{"compound": "Zn2CuV", "space_group": "P4/mmm", "method": "PET-OMat-S (machine-learned potential)", "remark": "not the ground state", "formation energy [eV/atom]": 0.05}
{"compound": "Rb4CdAs2", "space_group": "R-3m", "method": "DFT-PBEsol", "formation energy [eV/atom]": -0.38}
{"compound": "Sc2SbSe", "space_group": "R-3m", "method": "RPA@r2SCAN", "formation energy [eV/atom]": -1.40}
{"compound": "Ag2POF5", "space_group": "Imm2", "method": "SOGGA", "formation energy [eV/atom]": -1.71}
{"compound": "NbYCN", "space_group": "P-6m2", "method": "DFT-r2SCAN", "formation energy [eV/atom]": -1.08}
{"compound": "PtLa2As2", "space_group": "P63/mmc", "method": "DFT-r2SCAN", "formation energy [eV/atom]": -1.63}
{"compound": "PbBiAsO5", "space_group": "P-1", "method": "AM05", "remark": "doubtful: it includes the strain energy of another functional's geometry", "formation energy [eV/atom]": -1.14}
{"compound": "ZrAu4", "space_group": "I4/m", "method": "DFT-r2SCAN", "formation energy [eV/atom]": -0.45}
{"compound": "NbTaAl2O8", "space_group": "Cm", "method": "SevenNet-0+D3(BJ) (machine-learned potential)", "formation energy [eV/atom]": -2.90}
{"compound": "NiCoRe6", "space_group": "P-6m2", "method": "DFT (LDA)", "remark": "doubtful: it includes the strain energy of another functional's geometry", "formation energy [eV/atom]": 0.06}
{"compound": "ReMo2PtSe8", "space_group": "P2/m", "method": "SOGGA", "remark": "doubtful: it includes the strain energy of another functional's geometry", "formation energy [eV/atom]": -0.24}
{"compound": "SnAsS3", "space_group": "C2/m", "method": "TPSS", "remark": "doubtful: it includes the strain energy of another functional's geometry", "formation energy [eV/atom]": -0.19}
{"compound": "Sn2Ba", "space_group": "P6/mmm", "method": "DFT-HSE06", "remark": "doubtful: it includes the strain energy of another functional's geometry", "formation energy [eV/atom]": -0.53}
{"compound": "Ta2SC", "space_group": "P63/mmc", "method": "DFT (LDA)", "remark": "doubtful: it includes the strain energy of another functional's geometry", "formation energy [eV/atom]": -0.91}
{"compound": "XeBr2", "space_group": "I4/mmm", "method": "r2SCAN+D4", "formation energy [eV/atom]": -0.10}
{"compound": "Sn3Pt3Cu4Ag2", "space_group": "P3m1", "method": "DFT-r2SCAN", "remark": "doubtful: it includes the strain energy of another functional's geometry", "formation energy [eV/atom]": -0.12}